DD-PBE0 on HSE06 geometries run on α-alumina [R3̄c], Hf-Hf pair (HfAl–HfAl), charge +1, spin 1/2, about D3 symmetry, nucleus: Al with 6 O at 1.81 to 2.00 Å, 2.92 Å from the atom with the most spin, mean of 6 alike (remark: the isotropic part lacks core polarization) finished: isotropic ²⁷Al HFCC = 3.64 MHz, ²⁷Al dipolar hyperfine coupling b (A∥ = a_iso + 2b) = 0.39 MHz
r²SCAN on HSE06 geometries run on wurtzite aluminum nitride, vacancy-Hf pair (VAl–HfAl), charge +1, spin 3/2, about Cs symmetry, nucleus: Al with 4 N at 1.87 to 1.88 Å, 1.87 Å from the atom with the most spin, mean of 2 alike (remark: the ground state is unsure; the isotropic part lacks core polarization) finished: isotropic ²⁷Al HFCC = -9.83 MHz, ²⁷Al dipolar hyperfine coupling b (A∥ = a_iso + 2b) = 0.31 MHz